Computed values

a-Ti0.55Hf0.45Ox | r²SCAN (remark: a learned potential made the glass) | DC dielectric constant: 25.1
a-Se-As-Te (20 at.% As and 20 at.% Te, balance Se) | r²SCAN+rVV10 (remark: a learned potential made the glass) | density (d): 4.729 g cm⁻³ | E: 15.7 GPa | mean coordination: 2.25 | avg. bond length: 2.489 angstrom | E_form: 0.0325 eV atom⁻¹
W0.5B0.27Ta0.15Si0.08 metallic glass | r²SCAN (remark: a learned potential made the glass) | density (d): 15.19 g cm⁻³ | mean coordination: 11.5 | avg. bond length: 2.682 angstrom | E_form: 0.00305 eV atom⁻¹
a-Zn0.52Si0.3Ga0.12Al0.06O1.39 | r²SCAN+rVV10 (remark: a learned potential made the glass) | density (d): 4.173 g cm⁻³ | E: 87.8 GPa | mean cation coordination number: 4.15 | avg. bond length: 1.855 angstrom | E_form: -2.26 eV atom⁻¹